formula & symmetry & theory & remark & result \\
\hline
Lu$_{2}$TeS & #160 & DFT (PBEsol) & without LO-TO splitting & highest-frequency Γ mode without LO–TO splitting 314 cm^-1 \\
TiAg$_{2}$BaF$_{8}$ & #10 & DFT (r2SCAN) & - & lattice parameter a 4.524 angstrom; b-axis length 7.613 angstrom; cell parameter along the c axis 5.510 angstrom; ρ$_{calc}$ 4.866 g/cm^3; ⟨d$_{NN}$⟩ 2.103 angstrom; β (conventional cell) 96.06 deg \\
Hf$_{2}$S$_{2}$SeTe & #156 & LAK & doubtful: it includes the strain energy of another functional's geometry & E$_{f}$ -1.49 eV atom⁻¹ \\
Ga$_{5}$InAs$_{3}$Sb$_{3}$ & #156 & DFT (PBEsol) & - & C$_{44}$ 28.23 GPa; polycrystalline Poisson's ratio ν (Hill average) 0.260; Vickers hardness (empirical model) 4.893 GPa; polycrystalline longitudinal elastic wave velocity v$_{l}$ 4.261 km s⁻¹; speed of sound (shear waves, polycrystal) 2.429 km s⁻¹; Debye temperature Θ$_{D}$ from the average sound velocity 269.4 K \\